First-principles data

Formula	Space group	Functional	Result
K₂CdBr₄	P2₁	r2SCAN+rVV10	electron effective mass for density of states calculations 0.45 m_0; electron effective density of states (Nc) at 300 K 7.5e+18 cm^-3; energy distance from the lowest conduction band to the next 0.96 eV; effective mass (holes) 1.5 m_0; density of states effective mass of holes 4.3 m_0; Nv at 300 K 2.2e+20 cm^-3
HfTi₂Ni₄Sb₄	I4̄2m	r²SCAN	electron effective mass for density of states calculations 2.8 m_0; electron effective density of states (Nc) at 300 K 1.2e+20 cm^-3; energy distance from the lowest conduction band to the next 0.00 eV; effective mass (holes) 1.1 m_0; density of states effective mass of holes 4.3 m_0; Nv at 300 K 2.2e+20 cm^-3
Rb2K3NaCl6	C2/m	r2SCAN+rVV10	electron effective mass for density of states calculations 0.44 m_0; electron effective density of states (Nc) at 300 K 7.3e+18 cm^-3; energy distance from the lowest conduction band to the next 1.95 eV; effective mass (holes) 4.8 m_0; density of states effective mass of holes 6.2 m_0; Nv at 300 K 3.9e+20 cm^-3
Nd2Zr2O7	Fd-3m	r²SCAN	electron effective mass for density of states calculations 0.82 m_0; electron effective density of states (Nc) at 300 K 1.8e+19 cm^-3; energy distance from the lowest conduction band to the next 0.98 eV; effective mass (holes) 1.7 m_0; density of states effective mass of holes 6.4 m_0; Nv at 300 K 4.1e+20 cm^-3
CH₃LaO₇S	P4₃	r2SCAN+rVV10	electron effective mass for density of states calculations 10 m_0; electron effective density of states (Nc) at 300 K 8.4e+20 cm^-3; energy distance from the lowest conduction band to the next 0.00 eV; effective mass (holes) 5.4 m_0; density of states effective mass of holes 5.3 m_0; Nv at 300 K 3e+20 cm^-3
wurtzite MgS	-	r²SCAN	electron effective mass for density of states calculations 0.28 m_0; electron effective density of states (Nc) at 300 K 3.7e+18 cm^-3; energy distance from the lowest conduction band to the next 1.19 eV; effective mass (holes) 1.3 m_0; density of states effective mass of holes 1.8 m_0; Nv at 300 K 6.2e+19 cm^-3
Ba₃Cr₂H₁₂	P3̄m1	r²SCAN	electron effective mass for density of states calculations 3.9 m_0; electron effective density of states (Nc) at 300 K 1.9e+20 cm^-3; energy separation to the next conduction band of the same spin 0.16 eV; effective mass (holes) 39 m_0; density of states effective mass of holes 23 m_0; Nv at 300 K 2.8e+21 cm^-3
Cs₂KGaI₄	P2/m	r2SCAN+rVV10	electron effective mass for density of states calculations 0.89 m_0; electron effective density of states (Nc) at 300 K 2.1e+19 cm^-3; energy distance from the lowest conduction band to the next 0.65 eV; effective mass (holes) 2.5 m_0; density of states effective mass of holes 3.3 m_0; Nv at 300 K 1.5e+20 cm^-3
MnInF₅	C2/c	r2SCAN+U	electron effective mass for density of states calculations 0.54 m_0; electron effective density of states (Nc) at 300 K 9.9e+18 cm^-3; energy separation to the next conduction band of the same spin 2.65 eV; effective mass (holes) 6.9 m_0; density of states effective mass of holes 8.8 m_0; Nv at 300 K 6.5e+20 cm^-3
La₂Pd₂O₇	Fd3̄m	r²SCAN	electron effective mass for density of states calculations 1.8 m_0; electron effective density of states (Nc) at 300 K 6e+19 cm^-3; energy distance from the lowest conduction band to the next 0.00 eV; effective mass (holes) 2.1 m_0; density of states effective mass of holes 6.6 m_0; Nv at 300 K 4.3e+20 cm^-3
Cs₂UBr₅Cl	I4mm	r2SCAN+U	electron effective mass for density of states calculations 7.7 m_0; electron effective density of states (Nc) at 300 K 5.4e+20 cm^-3; energy separation to the next conduction band of the same spin 0.00 eV; energy of the opposite-spin conduction band minimum above the CBM 0.98 eV; effective mass (holes) 8.7 m_0; density of states effective mass of holes 3.7 m_0
CsScO2	I-42d	r²SCAN	electron effective mass for density of states calculations 0.41 m_0; electron effective density of states (Nc) at 300 K 6.5e+18 cm^-3; energy distance from the lowest conduction band to the next 0.68 eV; effective mass (holes) 2.2 m_0; density of states effective mass of holes 3.3 m_0; Nv at 300 K 1.5e+20 cm^-3
CuMg₄Al₉Si₉O₃₆	P2	r²SCAN	electron effective mass for density of states calculations 0.76 m_0; electron effective density of states (Nc) at 300 K 1.6e+19 cm^-3; energy distance from the lowest conduction band to the next 1.55 eV; density of states effective mass of holes 21 m_0; Nv at 300 K 2.5e+21 cm^-3; ΔE(VB1–VB2) 0.48 eV
K₃Zn₂Cl₂F₅	I4/mmm	r²SCAN	electron effective mass for density of states calculations 0.49 m_0; electron effective density of states (Nc) at 300 K 8.7e+18 cm^-3; energy distance from the lowest conduction band to the next 1.51 eV; effective mass (holes) 4.4 m_0; density of states effective mass of holes 7.1 m_0; Nv at 300 K 4.7e+20 cm^-3
CrTiO₃(OH)	Pmc2₁	r2SCAN+U	electron effective mass for density of states calculations 8.1 m_0; electron effective density of states (Nc) at 300 K 5.7e+20 cm^-3; energy separation to the next conduction band of the same spin 0.01 eV; effective mass (holes) 3.1 m_0; density of states effective mass of holes 3.2 m_0; Nv at 300 K 1.4e+20 cm^-3
Cs₃DyY₂Se₆	C2/m	r2SCAN+rVV10	electron effective mass for density of states calculations 1.2 m_0; electron effective density of states (Nc) at 300 K 3.2e+19 cm^-3; energy distance from the lowest conduction band to the next 0.47 eV; effective mass (holes) 0.79 m_0; density of states effective mass of holes 1.5 m_0; Nv at 300 K 4.5e+19 cm^-3
ZnMn₃O₇	R3̄	r2SCAN+U+rVV10	electron effective mass for density of states calculations 3.0 m_0; electron effective density of states (Nc) at 300 K 1.3e+20 cm^-3; energy separation to the next conduction band of the same spin 0.04 eV; energy of the opposite-spin conduction band minimum above the CBM 0.59 eV; effective mass (holes) 7.4 m_0; density of states effective mass of holes 7.5 m_0
Pb2InUS6	R3	r2SCAN+rVV10	electron effective mass for density of states calculations 6.3 m_0; electron effective density of states (Nc) at 300 K 3.9e+20 cm^-3; energy separation to the next conduction band of the same spin 0.06 eV; density of states effective mass of holes 25 m_0; Nv at 300 K 3.1e+21 cm^-3; energy separation to the next valence band of the same spin 0.18 eV
Mg₂GaVN₄	Pmn2₁	r²SCAN	electron effective mass for density of states calculations 8.7 m_0; electron effective density of states (Nc) at 300 K 6.4e+20 cm^-3; energy distance from the lowest conduction band to the next 0.00 eV; effective mass (holes) 1.7 m_0; density of states effective mass of holes 2.7 m_0; Nv at 300 K 1.1e+20 cm^-3
Zn₄NiSe₅	P1	r²SCAN	electron effective mass for density of states calculations 3.3 m_0; electron effective density of states (Nc) at 300 K 1.5e+20 cm^-3; energy separation to the next conduction band of the same spin 0.08 eV; effective mass (holes) 0.41 m_0; density of states effective mass of holes 0.70 m_0; Nv at 300 K 1.5e+19 cm^-3
Cd2TeS	I-42d	r2SCAN+rVV10	electron effective mass for density of states calculations 0.12 m_0; electron effective density of states (Nc) at 300 K 1e+18 cm^-3; energy distance from the lowest conduction band to the next 1.82 eV; effective mass (holes) 0.70 m_0; density of states effective mass of holes 0.77 m_0; Nv at 300 K 1.7e+19 cm^-3
CdZnPdF₆	P3̄1c	r²SCAN	electron effective mass for density of states calculations 29 m_0; electron effective density of states (Nc) at 300 K 3.9e+21 cm^-3; energy separation to the next conduction band of the same spin 0.04 eV; effective mass (holes) 20 m_0; density of states effective mass of holes 19 m_0; Nv at 300 K 2.2e+21 cm^-3
CsRbSrF₄	I4mm	r²SCAN	electron effective mass for density of states calculations 0.52 m_0; electron effective density of states (Nc) at 300 K 9.3e+18 cm^-3; energy distance from the lowest conduction band to the next 1.51 eV; density of states effective mass of holes 42 m_0; Nv at 300 K 6.8e+21 cm^-3; ΔE(VB1–VB2) 0.14 eV
Na₂ScCrS₄	P2/m	r²SCAN	electron effective mass for density of states calculations 1.9 m_0; electron effective density of states (Nc) at 300 K 6.6e+19 cm^-3; energy separation to the next conduction band of the same spin 0.30 eV; effective mass (holes) 1.3 m_0; density of states effective mass of holes 1.9 m_0; Nv at 300 K 6.8e+19 cm^-3
RbLiInF₅	C2/c	r²SCAN	electron effective mass for density of states calculations 0.68 m_0; electron effective density of states (Nc) at 300 K 1.4e+19 cm^-3; energy distance from the lowest conduction band to the next 2.24 eV; effective mass (holes) 15 m_0; density of states effective mass of holes 26 m_0; Nv at 300 K 3.3e+21 cm^-3
CsCuBr₃	C222₁	r2SCAN+rVV10	electron effective mass for density of states calculations 6.1 m_0; electron effective density of states (Nc) at 300 K 3.7e+20 cm^-3; energy separation to the next conduction band of the same spin 0.00 eV; effective mass (holes) 2.2 m_0; density of states effective mass of holes 2.3 m_0; Nv at 300 K 8.7e+19 cm^-3
C14H12S6	C2/c	r2SCAN+rVV10	electron effective mass for density of states calculations 5.8 m_0; electron effective density of states (Nc) at 300 K 3.5e+20 cm^-3; energy distance from the lowest conduction band to the next 0.00 eV; effective mass (holes) 1.6 m_0; density of states effective mass of holes 1.9 m_0; Nv at 300 K 6.8e+19 cm^-3
ThCoBi	F4̄3m	r²SCAN	electron effective mass for density of states calculations 2.0 m_0; electron effective density of states (Nc) at 300 K 6.9e+19 cm^-3; energy distance from the lowest conduction band to the next 0.33 eV; effective mass (holes) 1.3 m_0; density of states effective mass of holes 5.4 m_0; Nv at 300 K 3.1e+20 cm^-3
NaFe₂Mo₃O₁₂	P1̄	r2SCAN+U	electron effective mass for density of states calculations 9.7 m_0; electron effective density of states (Nc) at 300 K 7.5e+20 cm^-3; energy separation to the next conduction band of the same spin 0.01 eV; density of states effective mass of holes 17 m_0; Nv at 300 K 1.7e+21 cm^-3; energy separation to the next valence band of the same spin 1.50 eV
BaSr₂AgCl₈	P1̄	r2SCAN+rVV10	electron effective mass for density of states calculations 13 m_0; electron effective density of states (Nc) at 300 K 1.1e+21 cm^-3; energy separation to the next conduction band of the same spin 4.02 eV; density of states effective mass of holes 14 m_0; Nv at 300 K 1.4e+21 cm^-3; energy separation to the next valence band of the same spin 0.51 eV
FeTi₄(PO₄)₆	P1̄	r2SCAN+U	electron effective mass for density of states calculations 16 m_0; electron effective density of states (Nc) at 300 K 1.7e+21 cm^-3; energy separation to the next conduction band of the same spin 0.00 eV; energy of the opposite-spin conduction band minimum above the CBM 0.01 eV; density of states effective mass of holes 15 m_0; Nv at 300 K 1.5e+21 cm^-3
C₇H₁₁LaN₁₀O₆	I2₁2₁2₁	r2SCAN+rVV10	electron effective mass for density of states calculations 10 m_0; electron effective density of states (Nc) at 300 K 8e+20 cm^-3; energy distance from the lowest conduction band to the next 0.02 eV; effective mass (holes) 8.6 m_0; density of states effective mass of holes 6.4 m_0; Nv at 300 K 4.1e+20 cm^-3